When a (100) slab of CaGe2MnRu [No. 119] (6.0 Å thick film) is calculated with PBEsol, the density of states N(E) averaged over approximately EF ± 0.2 eV is 0.610 states/eV per atom, the spin polarization near EF is -9.32 % and the largest local spin magnetic moment μ_spin is 3.193 μ_B.